crystal; symmetry; case; theory; remark; result
alpha-quartz silica; P3_221; C_O-H_i complex, defect charge +1, C1 point symmetry; RPBE at r2SCAN's lattice; -; C–H bond length at the defect 1.096 Å
bare Si(100), with buckled dimers (p(2×2)); -; "C atom (in C4H10N; bonded to 3 H and C; one of 2 alike) of reacted SiH3(NEt2) (split into SiH3 (on Si) and C4H10N (on Si)), coverage 0.85 per nm²"; r2SCAN+rVV10; other products may be lower; "d_C-H 1.09 Å; C–C bond length 1.52 Å; Δz above the uppermost heavy atom of the adsorbate-free surface 2.7 Å"
amorphous Si3N4 with NH2 and NH surface densities of 4.3 and 4.3 nm⁻², respectively; -; "C atom (in C5HF6O2, which has no bond to the surface; bonded to H and 2 C) of reacted hexafluoroacetylacetone (enol) (split into C5HF6O2 (with no bond to the surface) and H (on N)), coverage = 0.86/nm2"; r2SCAN+rVV10; "one small patch, and a learned potential made the glass; the surface is metastable, as it has a lower form; other products may be lower"; "d_C-H 1.08 Å; shortest C-C bond distance 1.40 Å; largest bond length d(C–C) 1.41 Å; Δz above the uppermost heavy atom of the adsorbate-free surface 2.0 Å"
pristine Mo(110); -; "C atom (bonded to H and 2 C, and to Mo of the surface; C-C 1.43 to 1.45 Å, C-surface Mo 2.55 Å; one of 3 alike) of intact adsorbed benzene, coverage = 0.89/nm2"; r2SCAN+rVV10; -; "d_C-H 1.09 Å; Δz above the uppermost heavy atom of the adsorbate-free surface 2.3 Å"